Compound	Space group	Method	Result
Ni$_2$InSe$_2$S	Cc	r2SCAN	S NQCC (absolute value) 9.25 MHz; highest ν$_{NQR}$(S) 4.67 MHz
Tl2PbZnF6	R-3	HSE06	theoretical direct band gap 4.88 eV; theoretical E$_g$^SOC 4.54 eV; theoretical minimum direct band gap with spin-orbit coupling 4.66 eV
Y2MgCu	Cmcm	r2SCAN	theoretical band gap 0.0 eV
Mg2CuAuSb2	Pm	r2SCAN	closest Cu–Sb contact distance 2.65 angstrom; closest Mg–Cu contact distance 2.71 angstrom; closest Mg–Au contact distance 2.73 angstrom; closest Au–Sb contact distance 2.76 angstrom
LaNi2Sn2	P4/nmm	r2SCAN	plasma energy 4.31 eV; RMS Fermi velocity 4.82 ×10⁵ m/s; ρλ 13.4 ×10⁻¹⁶ Ω m²; lowest Drude plasma frequency 3.74 eV; maximum Drude plasma frequency 4.57 eV; ρ$_{0λ}$ along the best axis 11.7 ×10⁻¹⁶ Ω m²
FePaV$_2$O$_8$	Cm	r²SCAN+U	iron site moment 3.43 μB; protactinium site moment -0.06 μB
RbLiPbBr$_4$	P2$_1$/m	r²SCAN+rVV10	theoretical minimum direct band gap with spin-orbit coupling 3.19 eV
Ni$_2$AgIn$_2$	P4/mbm	r2SCAN	density of states at the Fermi energy 0.44 per eV per atom